DFT results

Calculations on Pd5ZrMg4 (#123) with r2SCAN meta-GGA yield a ħω_p of 5.16 eV, an rms Fermi velocity ⟨v_F²⟩^(1/2) of 6.02 ×10⁵ m/s, a ρ·λ of 12.2 ×10⁻¹⁶ Ω m², a lowest plasma frequency ω_p of 5.04 eV, an ω_p,max of 5.22 eV and a ρλ along the most favorable axis of 11.0 ×10⁻¹⁶ Ω m².
Calculations on Ti4RhIr3 (I4/mmm) with r2SCAN meta-GGA yield a ħω_p of 5.23 eV, an rms Fermi velocity ⟨v_F²⟩^(1/2) of 4.01 ×10⁵ m/s, a ρ·λ of 7.99 ×10⁻¹⁶ Ω m², a lowest plasma frequency ω_p of 4.62 eV, an ω_p,max of 6.28 eV and a ρλ along the most favorable axis of 6.15 ×10⁻¹⁶ Ω m².
Calculations on Ir3RuCa2Si4 (#115) with r2SCAN meta-GGA yield a ħω_p of 4.43 eV, an rms Fermi velocity ⟨v_F²⟩^(1/2) of 5.57 ×10⁵ m/s, a ρ·λ of 14.9 ×10⁻¹⁶ Ω m², a lowest plasma frequency ω_p of 3.05 eV, an ω_p,max of 4.97 eV and a ρλ along the most favorable axis of 11.9 ×10⁻¹⁶ Ω m².
Calculations on CdEu3O (#221) with r²SCAN+rVV10 yield a ħω_p of 2.88 eV, an rms Fermi velocity ⟨v_F²⟩^(1/2) of 2.35 ×10⁵ m/s, a ρ·λ of 22.2 ×10⁻¹⁶ Ω m² and a current spin polarisation P of -73 %.
With r2SCAN meta-GGA, we obtain for hcp Ho (P63/mmc) a ħω_p of 3.38 eV, an rms Fermi velocity ⟨v_F²⟩^(1/2) of 4.05 ×10⁵ m/s, a ρ·λ of 17.8 ×10⁻¹⁶ Ω m², a lowest plasma frequency ω_p of 3.15 eV, an ω_p,max of 3.81 eV and a ρλ along the most favorable axis of 15.0 ×10⁻¹⁶ Ω m².
With r2SCAN meta-GGA, we obtain for CaMg2In5 (I4/mmm) a ħω_p of 6.92 eV, an rms Fermi velocity ⟨v_F²⟩^(1/2) of 11.0 ×10⁵ m/s, a ρ·λ of 11.8 ×10⁻¹⁶ Ω m², a lowest plasma frequency ω_p of 6.02 eV, an ω_p,max of 7.32 eV and a ρλ along the most favorable axis of 10.8 ×10⁻¹⁶ Ω m².
With r2SCAN meta-GGA, we obtain for Hf3C2P (P63/mmc) a ħω_p of 4.25 eV, an rms Fermi velocity ⟨v_F²⟩^(1/2) of 6.73 ×10⁵ m/s, a ρ·λ of 18.4 ×10⁻¹⁶ Ω m², a lowest plasma frequency ω_p of 1.76 eV, an ω_p,max of 5.05 eV and a ρλ along the most favorable axis of 13.0 ×10⁻¹⁶ Ω m².
With r2SCAN meta-GGA, we obtain for Al3In2RhSc3 (#189) a ħω_p of 3.20 eV, an rms Fermi velocity ⟨v_F²⟩^(1/2) of 5.06 ×10⁵ m/s, a ρ·λ of 25.0 ×10⁻¹⁶ Ω m², a lowest plasma frequency ω_p of 3.14 eV, an ω_p,max of 3.23 eV and a ρλ along the most favorable axis of 23.9 ×10⁻¹⁶ Ω m².
With r2SCAN meta-GGA, we obtain for Zr2TaRu5B2 (P4/mbm) a ħω_p of 2.81 eV, an rms Fermi velocity ⟨v_F²⟩^(1/2) of 3.98 ×10⁵ m/s, a ρ·λ of 26.6 ×10⁻¹⁶ Ω m², a lowest plasma frequency ω_p of 2.72 eV, an ω_p,max of 2.86 eV and a ρλ along the most favorable axis of 24.8 ×10⁻¹⁶ Ω m².
Calculations on La2Mg3Ni2Ga (Cm) with r2SCAN meta-GGA yield a ħω_p of 2.53 eV, an rms Fermi velocity ⟨v_F²⟩^(1/2) of 3.49 ×10⁵ m/s, a ρ·λ of 28.7 ×10⁻¹⁶ Ω m², a lowest plasma frequency ω_p of 1.81 eV, an ω_p,max of 3.37 eV and a ρλ along the most favorable axis of 17.6 ×10⁻¹⁶ Ω m².
Calculations on Bi2La6Sb3Te (#12) with r²SCAN+rVV10 yield a ħω_p of 2.60 eV, an rms Fermi velocity ⟨v_F²⟩^(1/2) of 6.28 ×10⁵ m/s, a ρ·λ of 47.3 ×10⁻¹⁶ Ω m², a lowest plasma frequency ω_p of 2.27 eV, an ω_p,max of 2.81 eV and a ρλ along the most favorable axis of 41.4 ×10⁻¹⁶ Ω m².
With r2SCAN meta-GGA, we obtain for Zn12Ag3Ti (#123) a ħω_p of 5.26 eV, an rms Fermi velocity ⟨v_F²⟩^(1/2) of 7.38 ×10⁵ m/s, a ρ·λ of 14.5 ×10⁻¹⁶ Ω m², a lowest plasma frequency ω_p of 2.99 eV, an ω_p,max of 6.09 eV and a ρλ along the most favorable axis of 11.2 ×10⁻¹⁶ Ω m².
Calculations on Y2MnCo3 (P63/mmc) with r2SCAN meta-GGA yield a ħω_p of 3.12 eV, an rms Fermi velocity ⟨v_F²⟩^(1/2) of 2.96 ×10⁵ m/s, a ρ·λ of 17.4 ×10⁻¹⁶ Ω m², a lowest plasma frequency ω_p of 3.11 eV, an ω_p,max of 3.16 eV and a ρλ along the most favorable axis of 16.8 ×10⁻¹⁶ Ω m².
With r2SCAN meta-GGA, we obtain for TiYSb (#139) a ħω_p of 2.19 eV, an rms Fermi velocity ⟨v_F²⟩^(1/2) of 2.70 ×10⁵ m/s, a ρ·λ of 29.6 ×10⁻¹⁶ Ω m², a lowest plasma frequency ω_p of 1.72 eV, an ω_p,max of 2.39 eV and a ρλ along the most favorable axis of 24.8 ×10⁻¹⁶ Ω m².
Calculations on CaLaNi8C2 (P6/mmm) with r2SCAN meta-GGA yield a ħω_p of 2.59 eV, an rms Fermi velocity ⟨v_F²⟩^(1/2) of 2.19 ×10⁵ m/s, a ρ·λ of 17.7 ×10⁻¹⁶ Ω m², a lowest plasma frequency ω_p of 2.23 eV, an ω_p,max of 3.19 eV and a ρλ along the most favorable axis of 11.5 ×10⁻¹⁶ Ω m².
With r2SCAN meta-GGA, we obtain for Ru2NbGe (I4/mmm) a ħω_p of 4.29 eV, an rms Fermi velocity ⟨v_F²⟩^(1/2) of 5.05 ×10⁵ m/s, a ρ·λ of 13.7 ×10⁻¹⁶ Ω m², a lowest plasma frequency ω_p of 2.49 eV, an ω_p,max of 6.53 eV and a ρλ along the most favorable axis of 5.85 ×10⁻¹⁶ Ω m².